Calculated properties

formula  space group  system  method  remark  result
elementary step Mo((CH$_{3}$)$_{3}$CN)2(N(CH$_{3}$)$_{2}$)2(ads) → Mo((CH$_{3}$)$_{3}$CN)2(CH$_{3}$NCH$_{2}$)(N(CH$_{3}$)$_{2}$)(ads) + H(ads) on CN-precovered Mo(110) (4.6 CN nm⁻²)  -  surface cell area 1.75 nm²  RPBE//rev-vdW-DF2  the surface itself rearranges; the layer rearranges into a higher form than its reference, and a lower one may exist  energy of the transition state relative to the gas-phase reactant 3.22 eV
gaseous Ru(acac)2(cod)⁻  -  doublet, anion of: bis(acetylacetonato)(1,5-cyclooctadiene)ruthenium  ωB97X-D3(BJ)  -  Hirshfeld charge on the Ru atom 0.52 e; Hirshfeld charge on each acetylacetonato ligand -0.50 e; Hirshfeld charge on the 1,5-cyclooctadiene ligand -0.53 e; Hirshfeld spin population on the Ru atom 0.89; Hirshfeld spin population on each acetylacetonato ligand 0.06; Hirshfeld spin population on the 1,5-cyclooctadiene ligand -0.02
amorphous In-Ga oxide (In:Ga = 2:1)  -  O atom (bonded to 2 In and 1 Ga; 3.37 Å from the defect) at an O vacancy holding two H (charge 0; as two H on metals; the missing O was bonded to 2 In and 2 Ga; nearest metals Ga at 2.0 Å, Ga at 2.0 Å, In at 2.6 Å, In at 2.6 Å and Ga at 3.5 Å)  HSE06 on r2SCAN geometries  such values missed their lab check; a learned potential made the glass  quadrupole coupling C_Q of ¹⁷O 5.28 MHz
hexagonal La2O3  P-3m1  Al on La's site next to Hf on La's site, in its lowest form at each charge  HSE06  not checked against measurements  lowest principal value of the elastic dipole (positive if it expands the crystal) (charge +1, Fermi level at the valence band top) -20.9 eV; middle principal value of the elastic dipole (positive if it expands the crystal) (charge +1, Fermi level at the valence band top) -15.8 eV; highest principal value of the elastic dipole (positive if it expands the crystal) (charge +1, Fermi level at the valence band top) 1.6 eV
the reaction SiH3N(CH3)2* → SiH2N(CH3)2* + H* on Co/Si-terminated CoSi(100) precovered with 3.2 Me-amd per nm²  -  1.56 nm² cell, Me-amd: N,N'-dimethylacetamidinate  optB88-vdW//rev-vdW-DF2  the same calculation in rev-vdW-DF2 missed its lab check on clean surfaces' barriers; the layer has a lower arrangement that the search missed; the clean surface's cell may differ in width  energy of the transition state less that on the clean surface, both relative to the gas 1.56 eV
*CH$_{3}$Cl → *CH$_{3}$ + *Cl on Ni$_{2}$Al$_{3}$(10-11) (Al-terminated)  -  -  optB88-vdW//rev-vdW-DF2  not checked against measurements  reaction energy (each species adsorbed separately) -2.72 eV
bilayer of α-In2Se3-type Al2Se3 (fourfold side down) on α-In2Se3-type Al2Se3 (fourfold side up) midway between AcBbA BaAcB and AcBbA CbBaC stacking  -  sites labeled bottom to top, uppercase for anions and lowercase for cations  rev-vdW-DF2  not checked against measurements; sensitive to the choice of valence shells  energy relative to AcBbA BaAcB stacking 12.10 meV per unit cell; interlayer spacing between the facing atomic planes 3.396 Å
initially bare TiN(100), after adding 8.4 Cl per nm²  -  one impact of a neutral 50 eV Ar atom, incident normally, aim point 0.1 Å from the uppermost atom, Cl, path passing Cl 2.2 Å above the top at 0.10 Å and Ti at the top at 0.10 Å, slab at 0 K  r2SCAN molecular dynamics  not checked against measurements; an atom too slow to escape was removed all the same; one trajectory, not a mean  number of the slab's bonds left broken (between the atoms that remain, after relaxing) 8; number of new bonds in the slab (between the atoms that remain, after relaxing) 8
Zr-doped (11-23)[1-100] symmetric tilt GB in hcp Ru  -  Ru substitutional site, 2.0 Å off the boundary plane, 1 solute/0.83 nm²  r²SCAN  this method missed its lab check  segregation energy from a substitutional site in bulk Ru (negative if bound) -0.39 eV
bare wurtzite ZnO(10-10)  -  surface O atom (bonded to 3 Zn, and to Si of the adsorbate; 0.2 Å above the adsorbate-free surface's top heavy atom) beside reacted SiMe3Cl (split into C3H9Si (on O) and Cl (on Zn)), coverage 0.75 per nm²  r2SCAN on r2SCAN+rVV10 geometries  other products may be lower  Bader charge of O (ground state) -1.47 e; Bader charge of O (with the core hole, counting its charge) -0.91 e
amorphous 3:1:2 indium-gallium-zinc oxide  -  O atom (bonded to 2 In, 1 Ga and 1 Zn; 3.53 Å from the defect) at an O vacancy holding one H (charge -1; as H on metal; the missing O was bonded to 3 In and 1 Ga; nearest metals In at 2.0 Å, Ga at 2.1 Å, In at 2.2 Å, In at 2.2 Å and Zn at 3.3 Å)  r²SCAN  not checked against measurements; a learned potential made the glass; it may ionize in a larger cell; metals trap two of the electrons, and in HSE06 such forms are almost never as stable as charge +1; without the cell's charged background, about 0.2 eV higher per unit of positive charge; with the core hole its sign may differ  initial-state O 1s binding-energy shift (relative to its element's mean in the defect-free film) 0.01 eV; initial-state O 1s binding-energy shift (relative to the same atom without the defect) 0.19 eV
an O vacancy near the interface of Al2O3 on In-terminated InAs(001)  -  0.2 Å into the InAs from interface 2, the lower cation-terminated (001) face of InAs against Al2O3, at a site bonded to 1 Al + 2 In  HISS  one site in one model; shallow levels aren't counted; includes a wider rearrangement of the stack  stable charge across the gap of InAs 2 e
fluorinated α-Al2O3(0001), with 15.3 bridging F per nm²  -  band of the antisymmetric Al-F stretch of F bonded to two Al (mixed with the Al-F stretch of F bonded to two Al; the higher in wavenumber of 2 such; 2 modes per cell), cell area 1.4 nm²  rev-vdW-DF2  not checked against measurements  infrared intensity (per cell, field normal to the surface) 58 km/mol
beta-Si$_{3}$N$_{4}$  -  (O$_\text{N}$–v$_\text{N}$) defect complex, at N sites with 3 Si neighbors (average 1.73 Å) and 3 Si neighbors (average 1.74 Å), spin moment 0 μB in the 0 charge state and 1 μB in the -1 charge state, with the -1 charge state in a metastable structure  DD-r2SCAN  such values missed their lab check  emission width at 0 K (electron capture at charge 0) 0.55 eV; emission width at 0 K (hole capture at charge -1) 0.60 eV
amorphous 5:1:6 indium-gallium-zinc oxide  -  In atom (with a share of the trapped electrons; neighbours O at 2.20, 2.20, 2.21 and 2.60 Å; nearest metal In at 3.06 Å; 1.67 Å from the defect) at an O vacancy (charge 0; the missing O was bonded to 2 In and 2 Zn; nearest metals In at 1.7 Å, Zn at 1.7 Å, In at 2.4 Å, Zn at 2.7 Å and Zn at 3.1 Å)  LAK on r2SCAN geometries  such values missed their lab check, which had only other elements; a learned potential made the glass  quadrupole coupling C_Q of ¹¹⁵In -272 MHz; field-gradient asymmetry η 0.60
α-phase AlF$_{3}$(11-20)  -  reaction Al* + 3 F* + 2 C2H6(g) → Al vacancy + AlF(C2H5)2(g) + 2 HF(g) at a top Al atom (originally bonded to 5 F), 1.39 nm² surface cell  RPBE//r2SCAN+rVV10  r2SCAN+rVV10 missed its lab check on which materials etch  overall reaction energy per atom removed 6.03 eV